First-principles data

According to PBE, zinc at the palladium position (Zn_Pd) in Cu3Au-type Cu3Pd (substitution level 1/8) has a DOS within ~0.4 eV of EF of 0.318 states/eV per atom.
According to PBE, the (11-20) surface of InZnNiSb [P3m1] (8.5 Å thick film) has a ⟨dNN⟩ of 2.547 angstrom, a film thickness measured between the outermost atomic centers of 6.610 angstrom and a shortest nearest-neighbor distance of 2.509 angstrom.
According to PET-MAD-S 1.6 (machine-learned potential), Mo2Si3C5 [Imm2] has a V/N of 11.3 A^3/atom.
At the PBE level, the (11-20) surface of IrCoSi4 [R-3m] (3.9 Å film) shows a work function φ of 4.85 eV.
According to LDA, a two-dimensional structure of Sn2PbBaF8 [C2/m] (1 layer thick) has an electron affinity of 1.96 eV.
According to optB86b-vdW, the (111) surface of Co3Mn [Pm-3m] (5.9 Å thick film) (remark: doubtful) has a DOS within ~0.2 eV of EF of 1.759 states/eV per atom.
According to PBE, MoTa [Cmmm] has a DOS within ~0.2 eV of EF of 0.671 states/eV per atom and a Fermi-surface average of vF of 6.928 10⁵ m/s.
According to HSE06@PBE, a two-dimensional structure of PtHfS4 [P2/m] (3L) has a theoretical E_gap of 1.50 eV.
At the HSE06@PBE level, the (100) surface of ZrSiO4 [I-4m2] (9.3 Å film) shows a theoretical min. direct gap of 4.882 eV.
At the PBEsol level, the (11-20) surface of Si3C [P3m1] (10.1 Å thick film) shows a DOS within ~0.2 eV of EF of 0.179 states/eV per atom.
According to PBEsol, ordered Sc0.5In0.5N [Pmmn] has a direction-averaged hole mass mh (harmonic mean) of 0.572 m₀, a Hill shear modulus of 114.2 GPa, a VRH Young's modulus of 286.4 GPa, a polycrystalline Poisson's ratio ν (Hill average) of 0.254, a polycrystalline P-wave velocity of 7.269 km/s and an aggregate shear-wave velocity VS of 4.173 km/s.
At the LDA (VWN) level, the (001) surface of Fe2MoB4 [Immm] (18.8 Å thick film) shows a theoretical E_gap of 0.00 eV.
According to LDA, the (100) surface of AlTaO4 (aluminium tantalate) [I-4m2] (7.6 Å thick film) has a VBM depth below vacuum of 7.27 eV.
According to r2SCAN, K12C2TeSe [P2/m] has a DOS within ~0.4 eV of EF of 0.599 states/eV per atom.
According to PET-OMat-S (machine-learned potential), the (11-20) surface of TiS (titanium(II) sulfide) [P-6m2] (6.4 Å thick film) has a surface energy per unit area of 1.43 J/m².
According to MACE-MPA-0 (machine-learned potential), Al3NP2 [Pm] has a Hill shear modulus of 47.13 GPa, a VRH Young's modulus of 123.1 GPa, a frequency of the highest optical mode at Γ in the computed cell of 603.5 cm-1, a polycrystalline Poisson's ratio ν (Hill average) of 0.305, a HV (empirical estimate) of 7.117 GPa and a polycrystalline P-wave velocity of 8.031 km/s.
According to PBEsol, phosphorus at the oxygen position (P_O) (site 2 of 4) in ordered Mg0.25Zn0.75O [P3m1] (substitution level 1/16) has an a-axis lattice constant of 3.271 angstrom, a c of 10.57 angstrom, a ⟨d⟩ from the doped site to its 4 NNs of 2.224 angstrom and a lattice volume change on a per-atom basis of 3.523 %.
At the PBEsol level, Au2Rb5CsGe8 [Pmm2] shows an electron effective mass of 0.64 m₀.
At the PBEsol level, the (100) surface of Zr2N [P42/mnm] (5.4 Å thick film) shows a surface energy per unit area of 2.49 J/m².
At the PBE level, the (001) surface of B31 nickel monosilicide (8.3 Å thick film) shows a work function φ of 4.52 eV. Measurements on NiSi (Pnma) find a work function of 4.82 eV.
According to MACE-MPA-0+D3(BJ) (machine-learned potential), CaBa5N2Sb2 [I4/mmm] has an elastic Debye temperature θD of 225.4 K.
According to PBEsol, a neutral zirconium-on-niobium antisite defect (Zr_Nb) in NbZr3C4 [R-3m] (32 atoms per supercell, pure elements as reference) (remark: doubtful: it includes the strain energy of another functional's geometry) has a formation energy E_f of -0.74 eV.
According to PBEsol, the (11-20) surface of Ga2CuSiN4 [P-6m2] (8.0 Å thick film) has a work function φ of 5.07 eV.
At the PBE level, the (100) surface of Rb2S3 [Cmc21] (11.3 Å film) shows a ⟨dNN⟩ of 2.575 angstrom, a film thickness measured between the outermost atomic centers of 10.71 angstrom and a shortest nearest-neighbor distance of 2.081 angstrom.